Computed values

crystal  space group  case  theory  calculated bandgap [eV]  measured
CuPt-ordered In0.5Ga0.5P  R3m, rhombohedral  (0001) biaxial strain, ε = -1%  HSE06@PBE  1.31  unstrained In0.5Ga0.5P (CuPt-ordered, R3m): band gap 1.85 eV (298 K, ordered alloy, smallest gap observed)
CdMg2O4Zn  P3m1, trigonal  shear strain of +2.25% between the [1-100] and [0001] directions  GW (G0W0 from PBE)  2.06  -